| formula | symmetry | functional | alloy formation enthalpy from the R3m parent compounds Cd2Hg3Se2Te3 and Cd2Hg3Se2S3 [meV/atom] |
|---|---|---|---|
| Cd2Hg3Se2TeS2 | Pm, No. 6 | DFT-PBEsol | 15.99 |